ordered Ta$_{0.5}$Nb$_{0.5}$Co$_2$Al$_3$ in I4/mmm, (100) biaxial strain, ε = +1%
functional: optB86b-vdW
mean atomic volume: 13.3 Å3/atom

Li$_2$MgThTe$_4$ in P2/m
functional: hybrid DFT (HSE06)
Θ$_D$ (elastic): 195.5 K

AlBNP in P3m1, at 5 GPa
functional: vdW-DF-cx
mean atomic volume: 11.3 Å3/atom

MnFe$_3$ in Pm$\bar{3}$n
functional: DFT-PBEsol
remark: doubtful
formation energy per atom: 0.06 eV atom⁻¹

Cs4SnPb3Sb4 in P3m1
functional: hybrid DFT (HSE06)
calculated band gap: 0.65 eV

Nb$_8$Tl in Fmmm
functional: DFT-PBEsol
mean atomic volume: 18.0 Å3/atom

SrIr$_3$Ga$_2$ in P6/mmm
functional: DFT-PBEsol
incompressibility: 168 GPa

Ta2W3Mo in Amm2
functional: PET-OMat-S (machine-learned potential)
incompressibility: 252 GPa

BaAg$_2$S$_2$ in P$\bar{3}$m1
functional: AFQMC
cohesive energy E$_c$: 3.728 eV atom⁻¹

ordered SrSe$_{0.25}$S$_{0.75}$ in Cmmm
functional: LDA+SOC
formation energy per atom: -2.27 eV atom⁻¹

SrPdAl$_3$ in I4mm
functional: HISS
mean atomic volume: 20.8 Å3/atom

PbNb2O6 in C2/m, -1.5% biaxial strain in the (001) plane
functional: hybrid DFT (HSE06)
calculated band gap: 3.92 eV

Rh$_3$Ir in Pm$\bar{3}$m
functional: DFT (LDA)
mean atomic volume: 13.4 Å3/atom

Mg$_5$InGa in P4/mmm
functional: r²SCAN+D3(BJ)
mean atomic volume: 21.9 Å3/atom

BaPtZn in P6$_3$/mmc, +2% uniaxial deformation along [11$\bar{2}$0]
functional: r²SCAN+D3(BJ)
mean atomic volume: 25.6 Å3/atom

Pt$_3$STe$_5$ in R3
functional: rVV10
electronic density of states near the Fermi level (within about 0.4 eV): 0.399 states/eV per atom
modulus of rigidity (Hill average): 27.81 GPa
aggregate Young's modulus Y (VRH): 70.83 GPa
elastic constant C$_{11}$: 138.7 GPa
elastic constant C$_{12}$: 47.67 GPa
elastic constant C$_{13}$: 33.30 GPa